First-principles data

tetragonal CoPt(100)/cubic PbTe(110), lattice match 2 by r2SCAN+rVV10 → shortest nearest-neighbor distance across the interface 2.65 Å, interface dipole 0.538 eV
tetragonal NbAs(103)/hexagonal Ru(0001) by r2SCAN+rVV10 → work of separation W_sep 3.76 J m⁻², shortest nearest-neighbor distance across the interface 2.40 Å, Φ(NbAs) − Φ(Ru) -0.217 eV
fcc Pd(100)/cubic BaO(100) Schottky contact, lattice match 2 by r2SCAN+rVV10 with HSE06 band edges (remark: this method failed a lab check: a barrier's change between two metals on one substrate) → electron Schottky barrier 1.47 eV, hole Schottky barrier 1.76 eV
R-3m Sb(0001) on R-3m Bi2Te2Se(0001) by r2SCAN+rVV10 (remark: this method failed a lab check: work of separation) → work of separation W_sep 0.381 J m⁻²
Im-3m Na(100) on Fm-3m Yb(100) by r2SCAN+rVV10 → work of separation W_sep 0.590 J m⁻², shortest nearest-neighbor distance across the interface 3.64 Å
Nb5 Te4 (space group No. 87) by DFT (r2SCAN) → D_calc 8.11 g/cm3, ΔE vs. competing phases 17 meV atom⁻¹, cohesive energy per atom 5.03 eV atom⁻¹, D(EF) 0.57 per eV per atom
hexagonal SrPd₅(0001)/monoclinic Ta₂O₅(100) by r2SCAN+rVV10 → shortest nearest-neighbor distance across the interface 2.12 Å, interface dipole -0.814 eV
bcc Nb(110)/orthorhombic Al₄CO₄(110), lattice match 2 by r2SCAN+rVV10 → shortest nearest-neighbor distance across the interface 2.11 Å, interface dipole 0.406 eV